Computed values

| Formula | Case | Method | Remark | Result |
|---|---|---|---|---|
| gas-phase reaction TiCp2Me2 + NH3 → TiCp2Me(NH2) + CH4 | - | PBE0-D3(BJ) | not checked against measurements | enthalpy change of the reaction at 298 K -95.4 kJ mol⁻¹; entropy of reaction at 298 K and 1 bar -19 J/(mol K) |
| gas-phase reaction Fe(Me-amd)3 + H2O → Fe(OH)(Me-amd)2 + HMe-amd | Me-amd: N,N'-dimethylacetamidinato | ωB97M(2)//PBE0-D3(BJ) | not checked against measurements; a ground state's spin is unsure | enthalpy change of the reaction at 298 K 14.6 kJ mol⁻¹ |
| gas-phase reaction GaI3 + H2S → GaI2(SH) + HI | - | PBE0-D3(BJ) | not checked against measurements | enthalpy change of the reaction at 298 K 35.2 kJ mol⁻¹; entropy of reaction at 298 K and 1 bar 9 J/(mol K) |
| gas-phase reaction BH2N(CH3)2 → CH3NCH2 + BH3 | - | rev-vdW-DF2//PBE0-D3(BJ) | not checked against measurements | molar reaction enthalpy at 298 K 257.8 kJ mol⁻¹ |
| gas-phase reaction AsF3 + H2O → AsF2(OH) + HF | - | ωB97M-V//PBE0-D3(BJ) | not checked against measurements | enthalpy change of the reaction at 298 K 18.0 kJ mol⁻¹; free energy change ΔG for the reaction at 298 K, 1 bar 18 kJ mol⁻¹; free energy change ΔG for the reaction at 500 K, 1 bar 17 kJ mol⁻¹; free energy change ΔG for the reaction at 700 K, 1 bar 16 kJ mol⁻¹ |
| abstraction WBr5(g) + H(g) → WBr4(g) + HBr(g) | - | ωB97M-V//ωB97X-D3(BJ) | this method missed its lab check on transition metals' reaction enthalpies; strong spin-orbit coupling is left out | ΔH of reaction at 298 K -198.2 kJ mol⁻¹; Gibbs free energy change for the reaction at 100 °C and 1 bar -211.0 kJ mol⁻¹; Gibbs free energy change for the reaction at 200 °C and 1 bar -213.7 kJ mol⁻¹; Gibbs free energy change for the reaction at 300 °C and 1 bar -216.1 kJ mol⁻¹; Gibbs free energy change for the reaction at 400 °C and 1 bar -218.1 kJ mol⁻¹ |
| the gas-phase reaction Ga(acac)3 + NH3 → Ga(NH2)(acac)2 + Hacac | acac: acetylacetonato | PBE0-D3(BJ) | not checked against measurements | enthalpy change of the reaction at 298 K 79.3 kJ mol⁻¹; entropy of reaction at 298 K and 1 bar 67 J/(mol K) |
| the gas-phase reaction Ti(CH3CH(CH3)O)4 → Ti(CH3CH(CH3)O)3(CH3) + CH3CHO | - | r2SCAN-D4//PBE0-D3(BJ) | not checked against measurements | molar reaction enthalpy at 298 K 195.3 kJ mol⁻¹ |